Mg3Ir2Ag, thin film exposing the (110) face, about 11 Å thick (on the ordered crystal's own axes), with Cu for the outermost Ag | PBEsol | mean distance to the nearest neighbour: 2.658 Å | height between the outermost atoms: 9.209 Å | distance from a replaced site to the nearest atom of the rest of the film: 2.651 Å
orthorhombic Ba2PbF6 (001) [Immm, No. 71], 12.8 Å film | HSE06 | mean distance to the nearest neighbour: 2.571 Å | distance between the film's outermost nuclei: 10.58 Å | shortest distance between two atoms: 2.513 Å